{"compound": "diamond cubic silicon", "space_group": "Fd-3m", "system": "O_i–In_Si complex, charge 0, spin 1/2, about Cs symmetry, nucleus: Si with 1 O at 1.62 Å, 2 Si at 2.30 Å and 1 In at 2.65 Å, with the most spin", "method": "DD-PBE0 on HSE06 geometries", "remark": "the isotropic part lacks core polarization", "Si-29 contact hyperfine constant [MHz]": -94.9, "silicon-29 dipolar hyperfine coupling constant (A∥ − A_iso)/2 [MHz]": -32.6}